| crystal | symmetry | system | method | Seebeck coefficient S at T = 600 K and doping concentration 1e+18 cm⁻³ [μV K⁻¹] | Seebeck coefficient S at T = 600 K and doping concentration 1e+19 cm⁻³ [μV K⁻¹] | Seebeck coefficient S at T = 600 K and doping concentration 1e+20 cm⁻³ [μV K⁻¹] | Seebeck coefficient S at T = 600 K and doping concentration 1e+21 cm⁻³ [μV K⁻¹] |
|---|---|---|---|---|---|---|---|
| Sc2OSe2 | C2/m | valence-band holes | HSE06+SOC | 568 | 372 | 199 | 90 |
| Ba3CaTi2O8 | P-3m1 | valence-band holes | r²SCAN+SOC | 841 | 642 | 444 | 245 |
| YBi(PO4)2 | I-4m2 | valence-band holes | HSE06+SOC | 676 | 478 | 282 | 102 |
| dibismuth tricarbonate (Bi2(CO3)3) | I213 | valence-band holes | HSE06+SOC | 708 | 510 | 316 | 140 |